R-Nb$_2$O$_5$; HSE06; calculated smallest direct gap 4.44 eV; vs experiment: Nb2O5 (orthorhombic, Pbam): band gap 3.5 eV
TlU3O9 [P6/mmm]; HSE06; calculated energy band gap 0.00 eV
GaInTe [P2$_1$/m, monoclinic]; rev-vdW-DF2; volume per atom 28.7 A^3/atom
Cu3PS4 [Pmn21]; HSE06; calculated energy band gap 2.24 eV